ωB97M-V/C-PCM//B3LYP-D4 run on the aqueous cleavage of the Si-O bond of SiF3-OSi(CH3)3 (a cluster model of a silylated oxide or low-k film) by water (helped by H3PO4), 3 further explicit waters, etchant at 1 mol/L, associative path (remark: this method missed its lab check) finished: complexation free energy at 25 °C (reactant complex minus separated reactants) = 44.7 kJ/mol, G(TS1) − G(separated reactants) for Si–O formation at 25 °C = 59.0 kJ/mol, Gibbs free energy at 25 °C of adduct intermediate Int1 referenced to the infinitely separated reactants = 34.8 kJ/mol, second-intermediate free energy referenced to the free reactants (adduct, 25 °C) = 30.4 kJ/mol, ΔG(separated reactants → H-transfer TS3) at 25 °C = 61.5 kJ/mol, G_rel of the 3rd intermediate (adduct, T = 25 °C, zero at isolated reactants) = 47.3 kJ/mol
rev-vdW-DF2 run on CH₃N(CH)CH₃_ad → CH₃N(CH)CH₂_ad + H_ad on δ-Ni₂Si (100) (Ni-terminated, axes b < a < c) finished: d(C–H) at the transition state for the bond being cleaved = 1.59 angstrom, absolute value of the transition-state imaginary frequency, frozen slab = 945 1/cm, transition-state net Bader charge of the adsorbate = -0.10 e, ZPE(TS) − ZPE(reactant state) = -0.15 eV
r2SCAN ΔSCF run on diamond-cubic Ge in Fd3̄m, cubic, defect pair of a carbon substitutional and an oxygen interstitial, at the measured lattice, charge 0, atom: Ge with 1 O at 1.77 Å, 1 C at 2.05 Å and 2 Ge at 2.49 Å, 1.8 Å from the defect (remark: such values missed their lab check; one k-point can split like atoms by about 0.3 eV; it made Ge-O's shifts about four times too small) finished: Ge 2p XPS chemical shift relative to the defect-free host = 0.55 eV
HSE06 on r2SCAN+rVV10 geometries run on Ga₂S₃ analogue of monolayer α-In₂Se₃, coherent single-domain switching under -4% biaxial strain, lattice vectors fixed (remark: not checked against measurements; not at this method's own saddle) finished: switching barrier = 123.04 meV per 5-atom cell
r2SCAN on r2SCAN+rVV10 geometries run on amorphous organosilicate dielectric (SiCOH) with a CH₂ bridge fraction of 0.25 (model composition Si₃₂C₁₆O₄₈H₃₂), reaction Si-C + H2 → Si-H + H-C of one molecule with one Si-C bond, attack on Si bonded to 1 O and 3 C, cleaving one 1.86 Å bond to C that carries 2 H and 2 Si, at 99°, 107° and 132° to that bond, site chosen for low TS energy (remark: not checked against measurements; the glass is a bond-switching model) finished: energy of the pre-reaction complex relative to the gas-phase molecule and the bare glass = 0.09 eV
rev-vdW-DF2 run on Ru(Me-amd)(CO)2 adsorbed on Ru(10-11), Me-amd: N,N'-dimethylacetamidinate finished: adsorbate net charge from Bader charge analysis = -0.88 e, change in work function due to adsorption of one adsorbate per 1.59 nm² = -0.46 eV, harmonic ν_max of the adsorbate = 3029 1/cm
LC-ωPBE-D3(BJ)/SMD//B3LYP-D4 run on the aqueous cleavage of the Si-Ge bond of Si(GeH3)(OH)2-GeH3 (a cluster model of SiGe) by HF2⁻, no further explicit waters, etchant at 1 mol/L, associative path (remark: this method missed its lab check; with so few waters the separated reactants lie too high, so the etchant seems too reactive) finished: complexation free energy at 25 °C (reactant complex minus separated reactants) = 2.6 kJ/mol, G(TS1) − G(separated reactants) for Si–F formation at 25 °C = 43.6 kJ/mol, Gibbs free energy at 25 °C of adduct intermediate Int1 referenced to the infinitely separated reactants = 22.8 kJ/mol, free energy of the second transition state (Si–Ge bond breaking) relative to the isolated reactants at 25 °C = 43.5 kJ/mol, free energy of intermediate 2, with the bond cleaved and a new group on the centre, relative to the isolated reactants at 25 °C = 33.2 kJ/mol, ΔG(separated reactants → TS3) at 25 °C with 2 H transfers in TS3 = 28.8 kJ/mol
optB88-vdW//rev-vdW-DF2 run on reaction Al(dmap)Cl* → AlCl* + dmap* on Al/Ni-terminated NiAl(110), dmap: 1-dimethylamino-2-propoxide (remark: the same calculation in rev-vdW-DF2 missed its lab check; DFT didn't follow the whole path) finished: transition-state energy relative to the adsorbed reactant = 1.19 eV
rev-vdW-DF2 run on TiBr₄(ad) + Al(N(CH₃)₂)3(ad) → TiBr₃(ad) + Al(N(CH₃)₂)3Br(ad) on Al₃Ti(110) (Al-terminated) finished: d(Ti–Br) at the transition state for the bond being cleaved = 3.11 angstrom, Al–Br distance in the transition state, forming bond = 2.98 angstrom, absolute value of the transition-state imaginary frequency, frozen slab = 91 1/cm, transition-state net Bader charge of the adsorbate = -2.05 e, ZPE(TS) − ZPE(reactant state) = 0.01 eV
transition-state theory on optB88-vdW//r2SCAN+rVV10 (no better than guessing on published processes) run on pristine Cu(111) compared to a-HfO₂ with a surface OH density of 6.7 per nm², initial uptake of HfI4 after the inhibitor trimethoxy(propyl)silane (100 Pa; a layer with a one-molecule gap in each cell wherever it stays), precursor partial pressure 10 Pa (remark: r2SCAN+rVV10 missed its lab check on sticking probabilities; first steps on ideal surfaces, not a film's selectivity; one patch of a glass that a learned potential made; this approach missed its lab check on selectivity) finished: log10 of the Cu(111)/HfO₂ uptake rate ratio at 150 °C = 0.3
HSE06 + a hydrogenic model with r2SCAN's band mass run on ordered InAs₀.₂₅P₀.₇₅ in P4̄3m, cubic, sodium interstitial, chemically ordered alloy (remark: a lower state may be missing; this method missed its lab check) finished: (0/+1) level relative to the valence band maximum = 1.15 eV, (0/+1) level's depth below the conduction band minimum = 0.00 eV
harmonic transition-state theory on rev-vdW-DF2 run on reaction Rh(acac)(CO)2* + O* → Rh(acac)(CO)* + CO2* on Rh(211), acac: acetylacetonate (remark: this method missed its lab check on barriers; the path may rise further; only an estimate, as no saddle converged) finished: base-10 logarithm of the per-site forward rate constant in s⁻¹ at 200 °C and unit coverages = -8.3, base-10 logarithm of the per-site forward rate constant in s⁻¹ at 300 °C and unit coverages = -4.7, base-10 logarithm of the per-site forward rate constant in s⁻¹ at 400 °C and unit coverages = -2.2, log10 of the reverse rate constant in s⁻¹ at 300 °C, per site at unit coverages = -0.8
r2SCAN + spin-orbit coupling run on ε-NiIn (remark: not checked against measurements) finished: Sharvin conductance per unit area through the (0001) plane = 0.913 ×10¹⁵ S/m², Sharvin conductance per unit area through the (101̄0) plane = 0.320 ×10¹⁵ S/m², Sharvin conductance per unit area through the (112̄0) plane = 0.323 ×10¹⁵ S/m², Sharvin conductance per unit area through the (101̄1) plane = 0.707 ×10¹⁵ S/m², orientation-averaged ballistic conductance per unit area = 0.561 ×10¹⁵ S/m²
r2SCAN run on S at the Σ5 symmetric tilt grain boundary on the (210) plane with [001] tilt axis in fcc Cu, 0.86 nm² per solute atom (remark: only its sign was checked against measurements) finished: Rice-Wang change in work of separation per solute atom, solute left in its as-cleaved position (negative if embrittling) = -1.32 eV, solute-induced change in work of separation, without solute migration to a more stable surface site = -0.25 J/m²
HSE06 + transition-state theory with a kT/h prefactor run on oxygen vacancy (V_O) close to the interface between amorphous Al₂O₃ and amorphous InGa₃Zn₂O₈, 5.1 Å into the amorphous Al2O3 from interface 2, total charge 0, reaction: the O vacancy + H2 → 2 H on its cations (remark: one path at one site in one model; not checked against measurements) finished: log10 k_r (s⁻¹, ZPE-corrected, T = 125 °C) = -9.1, log10 k_r (s⁻¹, ZPE-corrected, T = 400 °C) = 0.1
DD-RSH-CAM run on ordered Sc₀.₁₂₅Al₀.₈₇₅N in Cm, monoclinic, silver-on-scandium substitution, chemically ordered alloy (remark: less sure for a partly filled d or f shell; the carriers may be the host's own; a charge may not be stable) finished: (+1/+4) level relative to the valence band maximum = 0.71 eV, (+1/+4) level's depth below the conduction band minimum = 5.31 eV
scalar-relativistic ωB97M-V run on Pd–Ag pair (neutral atoms, isolated), lowest state found, referenced to the free atoms (remark: not checked against measurements) finished: pair potential V(r) at r = 2.4 Å = -0.775 eV
LAK ΔSCF on r2SCAN geometries run on amorphous 3:1:1 indium-gallium-zinc oxide, O atom (neighbours Zn at 1.95 Å (which has 4 O), In at 2.11 Å (5 O), In at 2.15 Å (6 O), In at 2.20 Å (6 O); 2.27 Å from the defect) at an O vacancy holding one H (charge +1; as H on metal; the missing O was bonded to 1 In and 3 Zn; nearest metals Zn at 2.0 Å, Zn at 2.1 Å, Zn at 2.4 Å, In at 2.5 Å and In at 3.0 Å) (remark: not checked against measurements; a learned potential made the glass; without the cell's charged background, about 0.2 eV higher per unit of positive charge) finished: O 1s core-level shift (CLS) from the mean O binding energy in the pristine film = 0.38 eV
r2SCAN+rVV10 run on amorphous Si₄O₅N₂ network, one H2 molecule, at the transition state in one cell's bottleneck window, ringed by 6 silicon, 1 nitrogen and 5 oxygen atoms, centered 2.11 Å from the nearest atom of the unperturbed matrix, closest approach 2.17 Å between hydrogen and oxygen (remark: a learned potential made the glass) finished: net Bader charge on the molecule = 0.00 e, bond distance within the molecule = 0.737 angstrom, maximum host-atom displacement = 0.24 angstrom, ΔE_strain of the amorphous host = 0.15 eV
r2SCAN run on amorphous form of In₂O₃, In atom (bonded to 5 O; 3.68 Å from the defect) at interstitial H (charge +1; as a hydroxyl; nearest metals In at 2.7 Å, In at 2.8 Å, In at 3.1 Å, In at 3.2 Å and In at 3.2 Å) (remark: such values missed their lab check, which had only other elements; a learned potential made the glass; includes a lasting rearrangement of the glass) finished: C_Q(¹¹⁵In) = -198 MHz, asymmetry η_Q of the quadrupole coupling tensor = 0.68
r2SCAN run on amorphous form of InGaZnO₄, In atom (bonded to 5 O; 2.20 Å from the defect) at an O vacancy (charge +2; the missing O was bonded to 2 In and 2 Zn; nearest metals Zn at 2.0 Å, In at 2.2 Å, In at 2.5 Å, Zn at 2.6 Å and Ga at 3.1 Å) (remark: such values missed their lab check, which had only other elements; a learned potential made the glass; includes a lasting rearrangement of the glass) finished: C_Q(¹¹⁵In) = 270 MHz, asymmetry η_Q of the quadrupole coupling tensor = 0.61
rev-vdW-DF2//r2SCAN+rVV10 run on clean α-Fe₂O₃(011̄2) surface, reaction Fe* + 3 Hacac(g) → Fe vacancy holding 3 H + Fe(acac)3(g) at a top Fe atom (originally bonded to 5 O), in-plane supercell area: 1.35 nm2 (remark: r2SCAN+rVV10 missed its lab check on which materials etch; another spin state is close in energy) finished: overall reaction energy per atom removed = -0.80 eV
r2SCAN+rVV10 run on polar orthorhombic (Pca21) HfO2 with Sc on 12.5% of the cation sites and compensating vacancies on 3.12% of the O sites, (111) film at 0% biaxial strain, one quasi-random Hf28Sc4O62 cell finished: theoretical density = 9.658 g/cm^3, effective IR-active phonon frequency = 303 1/cm
r2SCAN-D4//ωB97X-D3(BJ) run on gas-phase electron-impact dissociative ionization e + BF(OH)₂ → BF(OH)⁺ + OH + 2e (remark: not checked against measurements) finished: thermochemical reaction threshold ΔE(0 K) = 13.86 eV
DD-PBE0 on HSE06 geometries run on wurtzite AlN in P63mc, Al on N's site, charge +1, spin 3/2, about C3v symmetry, nucleus: Al with 4 N at 1.87 to 1.90 Å, 4.91 Å from the atom with the most spin, mean of 6 alike (remark: the isotropic part lacks core polarization) finished: isotropic hyperfine parameter a for ²⁷Al = 4.07 MHz, ²⁷Al anisotropic hyperfine constant b (A∥ = a + 2b) = 0.55 MHz
r2SCAN+rVV10 run on layered hexagonal AlN doped with 16.7 cat% Y, held flat, epitaxial constraint: wurtzite-phase (0001), biaxial strain +1%, single quasirandom configuration, Al₄₀Y₈N₄₈ (remark: not checked against measurements) finished: cell parameter a = 3.256 angstrom, lattice constant c = 4.597 angstrom
r2SCAN + defect scattering theory run on Ir in Fm3̄m, cubic, vanadium substitutional (remark: spin-orbit coupling would change it) finished: specific residual resistivity (dilute limit) = 2.28 μΩ cm per at.%
r2SCAN ΔSCF run on W(110)/monoclinic HfO₂(010)/W(110) with an excess of 5.6 O atoms nm⁻², W atom (bonded to 2 O at 2.13 to 2.19 Å and 10 W at 2.64 to 3.25 Å; in the electrode's outer plane) in a stack (remark: atoms' shifts narrowly missed their lab check; one small model of the interface) finished: W 4f7/2 XPS peak position in binding energy (E_F = 0, calibrated to one measured peak) = 31.23 eV, W 4f BE shift vs. the electrode-interior average = 0.14 eV
rev-vdW-DF2 run on elementary step Ti(NH₂)F₄* + H* → Ti(NH₂)F₃* + HF* on N/Ti-terminated TiN(100) (remark: a reactant or product has no intact minimum) finished: d(Ti–F) at the transition state for the bond being cleaved = 3.60 angstrom, F–H distance in the transition state, forming bond = 0.98 angstrom, absolute value of the transition-state imaginary frequency, frozen slab = 70 1/cm, transition-state net Bader charge of the adsorbate = -0.62 e, ZPE(TS) − ZPE(reactant state) = 0.09 eV
rev-vdW-DF2 run on CH₃CCH adspecies on the Al termination of RuAl(100) (remark: this method missed its lab check; the program warned about an electronic state) finished: adsorption energy ΔE_ads (exothermic negative) = -1.65 eV, E_f (vs. CH₄(g), H₂(g)) = 3.18 eV
RPBE//r2SCAN+rVV10 run on α-cristobalite SiO₂(101) surface with a single-silanol density of 4.9 nm⁻², reaction O-HfCl3* + H2O → O-HfCl2(OH)* + HCl (co-reactant's ligand exchange; following O-H* + HfCl4 → O-HfCl3* + HCl; the grafted Hf is bonded to one O and one OH of the surface), 1.63 nm² simulation cell (remark: r2SCAN+rVV10 missed its lab check on barriers) finished: forward reaction barrier from the adsorbed state = 0.87 eV, relative energy of the transition state (zero = separated reactants) = 0.36 eV, reverse barrier from the adsorbed products = -0.01 eV, maximum uphill energy along the full pathway through desorption, from any state to any later one = 0.88 eV
PBE0-D3(BJ)//ωB97X-D3(BJ) run on gas-phase ion-pair formation e⁻ + HfCpCl2 → HfCl2⁺ + Cp⁻ + e⁻ (remark: not checked against measurements) finished: thermochemical reaction threshold ΔE(0 K) = 10.36 eV